Computed values

r2SCAN+rVV10 run on Ge(100)-(2×1), with one Cl on each dimer atom, etch step (*Ge)GeCl3 → *GeCl + GeCl2(g) (GeCl2 leaving; once the site has reacted with 2 Cl2), 1.28 nm² cell (remark: includes the strain of a crowded layer) finished: germanium-chlorine distance in the transition-state geometry, for the bond that forms = 2.49 angstrom, germanium-chlorine distance in the transition-state geometry, for the bond that breaks = 2.79 angstrom, Ge-Ge interatomic distance at the saddle point, a bond the reaction breaks = 2.56 angstrom, lower bound on the magnitude of the transition-state imaginary frequency = 63 cm-1